Simulation summary

HSE06-D3(BJ)//r2SCAN+rVV10 with a CCSD(T) cluster correction gives the etch step (*O)3SiF + CF4(g) → (*O)2SiF2 + *OCF3 (CF4 breaking the Si-O back bond) on (101) face of low cristobalite (SiO2) bearing 4.9 F atoms per nm² (periodic slab with a lateral area of 1.63 nm²) (remark: r2SCAN+rVV10 missed its lab check on barriers) an activation energy E_a with respect to the adsorbed reactant state of 3.85 eV, a TS energy relative to isolated reactants of 3.69 eV, a reverse activation barrier of 3.14 eV and an E_a,overall (largest value of later-state energy minus earlier-state energy) of 3.85 eV.